* PbBi2Se4, ultrathin sheet, uniaxial strain of +3% in the sheet plane, transverse to the shortest primitive vector: HSE06@PBE calculated energy gap 1.20 eV
* CoAuC2Se2 (Pc), -1.5% biaxial strain parallel to (001): LDA calculated energy gap 0.00 eV
* AlB2N2P (Cm), under uniaxial strain of -1% in the [001] direction: LDA calculated energy gap 0.59 eV
* ZrTi3O8 (P2), under 10 GPa: HSEsol calculated energy gap 4.50 eV